{"compound": "BP (space group F-43m) doped with Si to 1.3×10²¹ cm⁻³ (3.12% substitution of B)", "system": "periodic neutral impurities, r2SCAN lattice of the undoped host, spin-orbit coupling neglected", "method": "TASK on r2SCAN geometries", "remark": "not checked against measurements", "number of conduction electrons per impurity atom": 1}
{"compound": "amorphous In-Ga-O with In:Ga = 2:1", "system": "O atom (neighbours Ga at 1.84 Å (which has 5 O), In at 2.06 Å (7 O), In at 2.13 Å (6 O)), non-defective cell, melt-quench realization 2, spectrum broadened by 1 eV, photon energies calibrated using the experimental ZnO peak", "method": "LAK with a full core hole on r2SCAN geometries", "remark": "such values missed their lab check; a learned potential made the glass", "oxygen K-edge XAS onset (0.25 Mb cross-section threshold) [eV]": 531.86, "O K-edge XAS centroid (528–548 eV) [eV]": 538.89, "oxygen K-edge absorption peak energy (1st of 5 peaks) [eV]": 533.4, "O K-edge XAS peak position (peak 2 of 5) [eV]": 535.2, "E_peak (O K-edge absorption, peak 3 of 5) [eV]": 537.7, "O K-edge NEXAFS peak position (4th of 5) [eV]": 540.9}